Simulation summary

crystal & case & functional & remark & distance between Be and its nearest neighbor O in the -2 charge state [Å] & distance of the Be atom from the lattice site, charge -2 [Å] \\
\hline
cassiterite (SnO$_{2}$) & Be$_\text{Sn}$ & HSE06 & this charge state isn't settled & 1.61 & 0.82 \\